Simulation summary

| compound | space group | theory | rms displacement at 298 K (Sr, a) [Å] | rms displacement at 298 K (Sr, b) [Å] | rms displacement at 298 K (Sr, c) [Å] | rms displacement at 298 K (Pt, a) [Å] | rms displacement at 298 K (Pt, b) [Å] | rms displacement at 298 K (Pt, c) [Å] |
|---|---|---|---|---|---|---|---|---|
| monoclinic InO6PtSr2 | P21/c | r²SCAN | 0.087 | 0.089 | 0.085 | 0.054 | 0.055 | 0.053 |